Simulation summary

DFT (r2SCAN) gives Y6Fe3Ni (P-6m2, No. 187) (remark: the magnetic order is undecided) a magnetic moment of 0.15 μ_B/atom.
DFT (r2SCAN) predicts that Be5CN2 (R-3m) has a magnetic moment of 0.00 μ_B/atom.
DFT (r2SCAN) gives FePd6Sn (Fm-3m, No. 225) a magnetic moment of 0.00 μ_B/atom.
DFT (r2SCAN) gives K5TiVOF12 (Cm) a magnetic moment of 0.00 μ_B/atom.
r2SCAN+rVV10 predicts that YAuF6 (P4/ncc, No. 130) has a magnetic moment of 0.00 μ_B/atom.
DFT (r2SCAN) gives Ba3RuNb4O14F (P4bm) a magnetic moment of 0.00 μ_B/atom.
DFT (r2SCAN) gives Mo2MnAl2B2 (Cmmm, No. 65) a magnetic moment of 0.00 μ_B/atom.
HSEsol gives RbLi3TiS4 (P2_1/m, No. 11) a magnetic moment of 0.00 μ_B/atom.
DFT (r2SCAN) gives Hf2TiN4 (P2/c, No. 13) a magnetic moment of 0.00 μ_B/atom.
r2SCAN+U predicts that FeCrV2O8 (P1, No. 1) (remark: the magnetic order is undecided) has a magnetic moment of 0.00 μ_B/atom.
r2SCANh predicts that BaHfSe3 (Pnma, No. 62) has a magnetic moment of 0.00 μ_B/atom.
DFT (r2SCAN) gives ZrTi2Fe2Rh3Sn3 (P3m1, No. 156) a magnetic moment of 0.00 μ_B/atom.
DFT (r2SCAN) predicts that Cu9Ta16O48 (Fmmm, No. 69) (remark: the magnetic order is undecided) has a magnetic moment of 0.10 μ_B/atom.
DFT (r2SCAN) gives Cu2MgIn2S5 (Cm, No. 8) a magnetic moment of 0.00 μ_B/atom.
DFT (r2SCAN) gives BaZnO (Cmcm) a magnetic moment of 0.00 μ_B/atom.
r2SCAN+rVV10 gives ZnAl2TaS6 (P2/c) a magnetic moment of 0.00 μ_B/atom.
r2SCAN+D4 gives Bi2Se3 (Fd-3m) a magnetic moment of 0.00 μ_B/atom.
DFT (r2SCAN) predicts that KLaAg6Sc3TaO12 (P312, No. 149) has a magnetic moment of 0.00 μ_B/atom.
r2SCAN+rVV10 gives Cu3VS3 (P63/mmc) (remark: the magnetic order is undecided) a magnetic moment of 0.00 μ_B/atom.
DFT (r2SCAN) predicts that Co3Pd3GeSi2 (P-62m, No. 189) has a magnetic moment of 0.00 μ_B/atom.
DFT (r2SCAN) gives MnFeSn4 (P4/nbm, No. 125) a magnetic moment of 0.00 μ_B/atom.
r2SCAN+U predicts that Cu2ZnMn(AsO4)2 (Pmma, No. 51) has a magnetic moment of 0.00 μ_B/atom.
r2SCAN+rVV10 gives ZrC2N4 (P2_1/c, No. 14) a magnetic moment of 0.00 μ_B/atom.
r2SCAN+rVV10 gives Ag3PtSbTe4 (P-3m1, No. 164) a magnetic moment of 0.00 μ_B/atom.